DFT results

With HSE06 at r²SCAN's lattice, we obtain for the Cd–P complex (Cd_In–P_In) in ZB indium monophosphide (charge +1, Cs symmetry) (remark: further local modes may be missing) a mean separation of the defect's phosphorus atom from 4 neighbouring phosphorus atoms in a cell of 64 lattice sites sampled at one k-point of 2.259 Å.